Computed values

surface decomposition of SiHCl2* to SiHCl* + Cl* on the Si termination of tetragonal-phase WSi2(112) by rev-vdW-DF2 (remark: the surface itself rearranges) → stretched Cl-Si bond length in the TS geometry (bond breaking) 2.36 Å, ν_imag of the transition state (magnitude, slab frozen) 52 1/cm, q_ads(TS), net Bader charge -0.40 e, ZPVE correction to the forward barrier height -0.03 eV
Br2-induced oxidation in water of the Ge–S linkage in a GeH2(OH)–SGeH3 cluster representing GeS2, stepwise oxidation mechanism, 3 additional explicit waters, etchant concentration 1 mol/L by PBE0-D3(BJ)/SMD//B3LYP-D4 (remark: this method missed its lab check; the vibrations don't confirm a saddle; B3LYP-D4 and ωB97M-V disagree, so the saddle may be misplaced) → activation free energy at 25 °C (largest rise from the reactants or any earlier minimum) 26.5 kJ mol⁻¹, log10 of the pseudo-first-order Eyring rate constant per bond in s⁻¹ at 25 °C and 1 mol/L etchant 8.1
third transition state in the aqueous cleavage of the Si-O bond of Si(OSiH3)(OH)2-OSiH3 (a cluster model of SiO2) by water (helped by H2PO4⁻), 3 further explicit waters, etchant at 1 mol/L, associative path; at this point: Si-O breaks and H transfer by ωB97M-V/SMD//B3LYP-D4 → Wiberg bond index (WBI) for the Si-O bond to the departing group 0.43, partial charge on the central Si from IAO population analysis 1.86 e, IAO-derived partial atomic charge on the O being displaced -0.92 e
low-density amorphous InGaZnO4 (5.24 g/cm³), O atom (bonded to 1 Ga and 2 Zn; 3.91 Å from the defect) at interstitial H (charge -1; as a hydroxyl; nearest metals Zn at 2.3 Å, Zn at 2.6 Å, In at 2.9 Å, In at 3.0 Å and In at 3.3 Å) by r2SCAN (remark: not checked against measurements; a learned potential made the glass; metals trap two of the electrons, and in HSE06 such forms are almost never as stable as charge +1; without the cell's charged background, about 0.2 eV higher per unit of positive charge; with the core hole its sign may differ) → O 1s binding energy shift in the initial-state approximation, relative to the O mean in the pristine film -0.32 eV, O 1s BE shift (initial state only, same atom, defective minus pristine) -0.01 eV
an isolated pair of neutral Zn and Te atoms, lowest electronic state found, spin-unrestricted by scalar-relativistic ωB97M-V (remark: unlike r2SCAN's) → number of spin-up minus spin-down electrons with the atoms 0.4 Å apart 2, number of spin-up minus spin-down electrons with the atoms 0.45 Å apart 2, number of spin-up minus spin-down electrons with the atoms 0.6 Å apart 0.00
an isolated pair of neutral O and Kr atoms, lowest electronic state found, spin-unrestricted by scalar-relativistic r²SCAN → ⟨S**2⟩ at r = 0.45 Å 2.00, ⟨S**2⟩ at r = 0.5 Å 2.00, ⟨S**2⟩ at r = 0.6 Å 0.00, ⟨S**2⟩ at r = 0.7 Å 0.00, ⟨S**2⟩ at r = 0.8 Å 0.00, ⟨S**2⟩ at r = 0.9 Å 0.00
freestanding monolayer 2H-MoSe2 with CN at the Se site by rev-vdW-DF2 (remark: such values missed their lab check) → (+/0) defect level above the top of the valence band 0.66 eV, (+/0) defect level below the bottom of the conduction band 0.83 eV, vacuum-aligned ε(+1/0) -4.87 eV, (0/-) defect level above the top of the valence band 1.47 eV, (0/-) defect level below the bottom of the conduction band 0.02 eV, vacuum-aligned ε(0/-1) -4.06 eV
an isolated pair of neutral C and W atoms, lowest electronic state found, spin-unrestricted by scalar-relativistic r²SCAN → ⟨S**2⟩ at r = 1.1 Å 2.32, ⟨S**2⟩ at r = 1.2 Å 2.02, ⟨S**2⟩ at r = 1.3 Å 2.01, ⟨S**2⟩ at r = 1.4 Å 2.01, ⟨S**2⟩ at r = 1.5 Å 2.02
amorphous phase of In-Ga-Zn-O with 5:1:3 cation stoichiometry, In atom (neighbours O at 2.05, 2.12 and 2.16 Å; H at 1.71 and 2.39 Å; nearest metal Zn at 2.99 Å; 1.71 Å from the defect) at an O vacancy holding two H (charge 0; as two H on metals; the missing O was bonded to 3 In and 1 Ga; nearest metals Ga at 1.9 Å, In at 2.3 Å, In at 2.3 Å, In at 2.4 Å and In at 3.5 Å) by r2SCAN (remark: not checked against measurements; a learned potential made the glass; with the core hole its sign may differ) → In 1s binding energy shift in the initial-state approximation, relative to the In mean in the pristine film 0.52 eV, In 1s BE shift (initial state only, same atom, defective minus pristine) 0.59 eV
gas-phase dissociation InMe2(OH2) → InMe(OH2) + CH3 by r²SCAN-D4//ωB97X-D3(BJ) (remark: not checked against measurements) → BDE at 0 K 1.13 eV
alpha-aluminum(III) oxide [#167], chromium at the aluminum position, N↑ − N↓ equivalent to 1 μB at q = +2 and 2 μB at q = +1 by HISS (remark: this method missed its lab check) → (2+/+) defect level above the top of the valence band 0.26 eV, (2+/+) defect level below the bottom of the conduction band 9.18 eV
IrSi [Pnma], free-standing 0.74 nm diameter [010] nanowire, 10 atoms per repeat, as Ir5Si5 by RPBE on rescaled r²SCAN geometries (remark: this method missed its lab check on elements' work functions) → WF 4.46 eV
antipolar orthorhombic (Pbca) ZrO2 doped with 6.25 cat.% Y, charge-compensated by oxygen vacancies on 1.56% of the O sites, epitaxially strained to the (001) plane of the polar phase at +2% biaxial strain, in its own lowest-energy orientation, single Zr30Y2O63 SQS by r²SCAN+rVV10 → V per cation 34.67 Å³, mean in-plane stress (tensile positive) 6.5 GPa
bare copper(111), MoO2Cl2 adsorbed on a full inhibitor layer of acetylacetone (enol) (bound by Hacac → C5H7O2* + ½ H2; 2.7 per nm²), less one molecule per cell,, 1.48 nm² supercell by transition-state theory on optB88-vdW//r²SCAN+rVV10 (remark: not checked against measurements; with estimated vibrations) → Arrhenius Ea for molecular desorption at 400 °C 1.43 eV, log10 of the molecular desorption rate constant in s⁻¹ at 250 °C 3.7, log10 of the molecular desorption rate constant in s⁻¹ at 400 °C 6.7, log10 of the molecular desorption rate constant in s⁻¹ at 550 °C 8.7
cleavage of the Si–Si bond in the Si cluster model Si(SiH3)F2-SiH3 by NH3 in water, 3 additional explicit water molecules, 1 M etchant, associative mechanism by DLPNO-CCSD(T)/CBS//B3LYP-D4 plus ωB97M-V/SMD solvation (remark: this method missed its lab check; the change with temperature is unreliable) → log10 of the pseudo-first-order Eyring rate constant per bond in s⁻¹ at 80 °C and 1 mol/L etchant -4.7
Ir(C2H5)F5* → IrF5* + C2H5* on Ir(111) by optB88-vdW//rev-vdW-DF2 (remark: this method puts whole depositions too far uphill) → energy change of the surface reaction, each species adsorbed on its own -0.22 eV